{"compound": "DyCoO3", "space_group": "Pnma", "method": "r²SCAN", "spin polarisation of the current along its most favourable direction [%]": 0.0, "largest altermagnetic band splitting [eV]": 0.00, "average altermagnetic spin splitting [eV]": 0.000}
{"compound": "AlRuO₄", "space_group": "P2₁/c", "method": "r²SCAN", "spin polarisation of the current along its most favourable direction [%]": 0.0, "largest altermagnetic band splitting [eV]": 0.00, "average altermagnetic spin splitting [eV]": 0.000, "energy of the lowest non-altermagnetic order relative to the lowest altermagnetic order [meV per magnetic atom]": -7.2}
{"compound": "CuGeO₃", "space_group": "P2₁/c", "method": "r²SCAN", "spin polarisation of the current along its most favourable direction [%]": 0.0, "largest altermagnetic band splitting [eV]": 0.00, "average altermagnetic spin splitting [eV]": 0.000, "energy of the lowest non-altermagnetic order relative to the lowest altermagnetic order [meV per magnetic atom]": -0.9}
{"compound": "Fe3GeN", "space_group": "I4/mcm", "method": "r²SCAN", "spin polarisation of the current along its most favourable direction [%]": 0.0, "largest altermagnetic band splitting [eV]": 0.00, "average altermagnetic spin splitting [eV]": 0.000, "energy of the lowest non-altermagnetic order relative to the lowest altermagnetic order [meV per magnetic atom]": -51.9}
{"compound": "KScCl₃", "space_group": "Pnma", "method": "r²SCAN", "spin polarisation of the current along its most favourable direction [%]": 0.0, "largest altermagnetic band splitting [eV]": 0.00, "average altermagnetic spin splitting [eV]": 0.000, "energy of the lowest non-altermagnetic order relative to the lowest altermagnetic order [meV per magnetic atom]": -1.0}
{"compound": "Li₂TiCl₄", "space_group": "Imma", "method": "r2SCAN+U+rVV10", "spin polarisation of the current along its most favourable direction [%]": 0.0, "largest altermagnetic band splitting [eV]": 0.00, "average altermagnetic spin splitting [eV]": 0.000, "energy of the lowest non-altermagnetic order relative to the lowest altermagnetic order [meV per magnetic atom]": -0.2}
{"compound": "CsMn₄As₃", "space_group": "P4/mmm", "method": "r2SCAN+rVV10", "spin polarisation of the current along its most favourable direction [%]": 0.0, "largest altermagnetic band splitting [eV]": 0.00, "average altermagnetic spin splitting [eV]": 0.000, "energy of the lowest non-altermagnetic order relative to the lowest altermagnetic order [meV per magnetic atom]": -6.6}
{"compound": "NaPrMn2O6", "space_group": "Cmmm", "method": "r²SCAN", "spin polarisation of the current along its most favourable direction [%]": 0.0, "largest altermagnetic band splitting [eV]": 0.00, "average altermagnetic spin splitting [eV]": 0.000, "energy of the lowest non-altermagnetic order relative to the lowest altermagnetic order [meV per magnetic atom]": -21.9}
{"compound": "GaV₂O₄", "space_group": "I4₁/amd", "method": "r2SCAN+U", "spin polarisation of the current along its most favourable direction [%]": 85, "largest altermagnetic band splitting [eV]": 0.88, "average altermagnetic spin splitting [eV]": 0.095}
{"compound": "Cd₂MnS₃", "space_group": "Cm", "method": "r²SCAN", "spin polarisation of the current along its most favourable direction [%]": 0.0, "largest altermagnetic band splitting [eV]": 0.00, "average altermagnetic spin splitting [eV]": 0.000}
{"compound": "FeO", "space_group": "C2/c", "method": "r2SCAN+U", "spin polarisation of the current along its most favourable direction [%]": 0.0, "largest altermagnetic band splitting [eV]": 0.00, "average altermagnetic spin splitting [eV]": 0.000}
{"compound": "Ca2CrSbO6", "space_group": "P21/c", "method": "r2SCAN+U", "spin polarisation of the current along its most favourable direction [%]": 0.0, "largest altermagnetic band splitting [eV]": 0.00, "average altermagnetic spin splitting [eV]": 0.000, "energy of the lowest non-altermagnetic order relative to the lowest altermagnetic order [meV per magnetic atom]": -4.1}